At the r2SCAN meta-GGA level, Cu2MgSiS4 [Pmn21] shows a high-frequency relative permittivity of 6.02, a min. optical phonon freq. (Γ point) of 62 cm⁻¹, a highest zone-centre vibrational frequency including the LO shift of 547 cm⁻¹ and a mean polar phonon frequency of 310 cm⁻¹.
According to the Boltzmann equation for a metal (on r²SCAN's electron-phonon coupling, with PBEsol's spin-orbit correction), ScHf5 [P-62m] has an electronic mean free path ℓ at T = 300 K from r²SCAN, with any spin–orbit coupling correction included of 5.2 nm, a ρ_ph(300 K) of 39.19 μΩ cm, a line resistivity at 8 nm linewidth and 300 K (square cross-section, r2SCAN with any spin-orbit coupling correction) of 56.2 μΩ cm, an electron transport relaxation time τ_tr at 300 K (Drude model, r2SCAN, incl. any SOC correction) of 11.7 fs, a maximum-to-minimum directional resistivity ratio from r2SCAN with any spin-orbit coupling correction of 1.14 and a phonon-limited resistivity at 300 K along the most conductive direction (r2SCAN, with any spin-orbit correction) of 37.54 μΩ cm.
At the HSE06 hybrid DFT level, CuMnTeO6 [Pc] (temperature: 300) shows a proportion of heat-carrying phonon scattering due to 4-phonon interactions at 300 K (Peierls-Boltzmann equation, HSE06 hybrid functional) of 3.7 % and a Λ_50 at 300 K (phonon BTE, HSE06) of 64.3 nm.
According to r²SCAN+rVV10, the (100) surface of BiGa2Se4 [P4/nnc] has a surface formation energy of 0.4 J/m^2.